DFT results

Ba2PtInO6 (Fm-3m), neutral O vacancy, 30-atom cell | HSE06 | electronic density of states near the Fermi level (within about 0.4 eV): 0.386 states/eV per atom
In5Sn3 (P4/mmm, tetragonal), Si-for-In substitution (site 1 of 3), 1 in 20 | GAM | electronic density of states near the Fermi level (within about 0.4 eV): 0.491 states/eV per atom